Calculated properties

Q: What does r2SCAN meta-GGA give for substitutional Hf on the Si site paired with substitutional P on the Si site in β-Si₃N₄ [P6₃/m, no. 176] (in its lowest form at each charge) (remark: not checked against measurements)?
A: The relaxation volume of the defect with charge -1, electron chemical potential at the VBM is 12.9 Å³, the Ω_rel for q = -1 with EF at the conduction-band minimum is 10.6 Å³, the change in formation energy per unit tensile biaxial strain in the (001) plane for charge state -1 with the Fermi level at the valence band maximum is -364 meV/%, the strain derivative of the defect formation energy for uniaxial stress along [100] (tensile strain positive), charge state -1, EF at the VBM, minimum over defect orientations is -360 meV/% and the maximum strain derivative of the defect formation energy over orientations, uniaxial tension along [100], charge state -1, Fermi level at the VBM is 24 meV/%.

Task: estimate the RPBE result for one adsorbed F atom on an Rh(110) substrate (remark: not checked against measurements).
Answer: adsorption energy relative to the free atom (negative = bound) -3.616 eV

Task: estimate the r2SCAN ΔSCF on r2SCAN+rVV10 geometries result for a C atom (in a molecule with no bond to the surface; bonded to H, O and 2 C) of intact adsorbed AlMe2(OiPr) on 1 ML H(fcc)/Ru(0001) (coverage 0.99 per nm²) (remark: its lab check passed, but had no case like this; at best metastable, as a reacted form is lower).
Answer: C 1s core-level binding energy relative to EF (calibrated against one experimental peak) 285.26 eV

Q: What does r2SCAN meta-GGA give for an O atom (bonded to 3 In and 1 Zn; 3.27 Å from the defect) at interstitial H (charge +1; as a hydroxyl; nearest metals In at 2.5 Å, In at 2.6 Å, In at 2.7 Å, In at 2.8 Å and In at 3.2 Å) in amorphous ternary oxide containing indium and zinc in a mole ratio of 5 to 1 (remark: not checked against measurements; a learned potential made the glass; without the cell's charged background, about 0.2 eV higher per unit of positive charge; with the core hole its sign may differ)?
A: The initial-state ΔBE(O 1s) vs. the O mean in the defect-free film is 0.35 eV and the initial-state ΔBE(O 1s) vs. the same atom without the defect is 0.03 eV.

Q: What does r2SCAN+rVV10 give for a free-standing (001) slab of monoclinic (P21/c) ZrO₂ with 6 cation layers (2×1 cell, bare, doped with 1 N for O and 1 F for O per 54 Å² cell, dopants in the second cation layer) (remark: not checked against measurements; the k-mesh can miss a band edge)?
A: The vacuum level on the side nearer the dopants minus the valence band edge energy is 7.82 eV, the VBM depth below the far-side vacuum level is 7.83 eV, the electron affinity (E_vac − EC), near-dopant face is 3.87 eV, the electron affinity (E_vac − EC), far face is 3.88 eV and the theoretical Eg (counting any surface states) is 4.0 eV.

Q: What does rev-vdW-DF2 give for the reaction Ti(CH3)Cl3* → TiCl3* + CH3* on Al-terminated γ-TiAl(110) precovered with 6.6 C2H5 per nm² (1.37 nm² cell) (remark: the barrier may be far too high, as the path may not begin at the reactant's lowest pose; the surface itself rearranges; the layer rearranges into a higher form than its reference, and a lower one may exist; may include a further rebuilding of the surface)?
A: The dTS(Ti-C), breaking bond is 3.02 Å, the magnitude of the imaginary frequency at the transition state in the rigid-slab approximation is 75 cm⁻¹, the Q_ads^TS (Bader, net) is -1.62 e and the zero-point vibrational energy correction to the forward reaction barrier is 0.04 eV.

Task: estimate the r2SCAN+rVV10 result for zinc blende GaN co-doped with 12.5% Be and 12.5% Ti on the cation sites (stress-free, one quasi-random Ga36Be6Ti6N48 cell).
Answer: ECN(N) 3.9 and d_mean(N), bond length 1.920 Å

Q: What does HSE06 hybrid DFT give for substitutional Ca on the Ga site paired with substitutional Sn on the Ga site in β-Ga₂O₃ [C2/m, no. 12] (charge +1, spin 1/2, on the Ga site with 6 O at a mean 2.00 Å and the Ga site with 6 O at a mean 2.00 Å, about C1 symmetry, nucleus: Sn with 6 O at 2.02 to 2.10 Å, part of the defect, 5.03 Å from the atom with the most spin) (remark: the isotropic part lacks core polarization)?
A: The isotropic ¹¹⁹Sn hyperfine coupling constant A_iso is 3.24 MHz and the anisotropic ¹¹⁹Sn hyperfine coupling constant b (A∥ = a + 2b) is -0.30 MHz.

Task: estimate the r2SCAN meta-GGA result for an O atom (bonded to 1 Ga and 2 Zn; 4.00 Å from the defect) at interstitial H (charge -1; as H on metal; nearest metals Zn at 1.6 Å, Zn at 1.7 Å, Zn at 2.0 Å, Zn at 2.7 Å and Zn at 3.4 Å) in amorphous ternary oxide containing gallium and zinc in a mole ratio of 1 to 2 (remark: such values missed their lab check; a learned potential made the glass; usually not the lowest form at this charge).
Answer: ¹⁷O C_Q 4.51 MHz and EFG tensor asymmetry 0.77

Task: estimate the PBEsol ΔSCF on r2SCAN geometries result for substitutional Be paired with substitutional Sn in cubic C [Fd3̄m, no. 227] (charge 0, atom: C with 3 C at 1.52 to 1.56 Å, 1 Be at 1.66 Å and 1 Sn at 2.30 Å, 1.7 Å from the defect) (remark: such values missed their lab check; one k-point can split like atoms by about 0.3 eV).
Answer: binding-energy shift of the C 1s photoemission peak from its position in the defect-free material -1.15 eV

Task: estimate the DFT-LDA result for 2L CdI₂ with parallel AbC BcA stacking (sites lettered from the bottom, anions in capitals) (remark: not checked against measurements).
Answer: ΔE_stack vs. AbC AbC 6.30 meV per unit cell, interlayer distance between facing atomic planes 3.316 Å, interlayer C-mode frequency (rigid-layer approximation) 11.9 cm⁻¹ and interlayer breathing mode of rigid layers 23.4 cm⁻¹

Task: estimate the RPBE//r2SCAN+rVV10 result for the reaction H* + H* → H2(g) (recombinative desorption) at two top atoms that face each other across a trough (Si-H and Ge-H) on H-covered Si(110) (1.25 nm² cell) (remark: not checked against measurements).
Answer: reaction energy ΔEr to the isolated products 1.73 eV, reaction energy to the adsorbed products, before desorption 1.74 eV and product desorption energy 0.00 eV

Q: What does rev-vdW-DF2 give for the band of the antisymmetric Si-O stretch of O bonded to two Al and Si (mixed with the rock of CH3 bonded to Si; one mode per cell) at the reacting site after the step O-H* + O-SiMe2(NMe2)* → (O)2SiMe2* + HNMe2 (earlier: SiMe2(NMe2)2 binds at O-H and loses NMe2 as HNMe2) on hydroxylated α-Al₂O₃(0001) with a bridging OH density of 15.3 nm⁻² (1.4 nm² cell) (remark: not checked against measurements; the product may have lower forms)?
A: The absolute IR intensity A per cell (E-field perpendicular to the surface) is 38 km/mol.

Q: What does r2SCAN meta-GGA give for an O atom (bonded to 4 In; to 3 In without the defect; 3.51 Å from the defect) at interstitial H (charge -1; as a hydroxyl; nearest metals Zn at 2.5 Å, In at 2.5 Å, In at 2.7 Å, In at 2.8 Å and In at 3.0 Å) in a-InGaZnO (In:Ga:Zn = 4:1:1) (remark: such values missed their lab check; a learned potential made the glass; metals trap two of the electrons, and in HSE06 such forms are almost never as stable as charge +1; includes a lasting rearrangement of the glass)?
A: The ¹⁷O C_Q is 3.30 MHz and the EFG tensor asymmetry is 0.71.

Q: What does DD-PBE0 on r2SCAN geometries give for interstitial Mo in organosilicate glass (SiCOH) with a CH3/Si ratio of 2/3 (charge +1, mean over cells) (remark: not checked against measurements; the glass is a bond-switching model; an electronic state is unsure; a lower path may be missing)?
A: The Em for migration 10 Å away from the lowest-energy site is 1.50 eV.

Task: estimate the HSE06 hybrid DFT result for a Ge dangling bond (backed by two Si and one Ge) near the interface of SiO2 on relaxed Si0.75Ge0.25(001) (1.4 Å into the Si0.75Ge0.25 from interface 1, total charge 0, reaction: Ge• + H2O → Ge-OH + H) (remark: one path at one site in one model; the bonds that change differ from those named; the released atom ends up bonded, not free; more than one step, with one saddle converged; not checked against measurements).
Answer: ETS relative to neutral DB + H₂O(g) 2.04 eV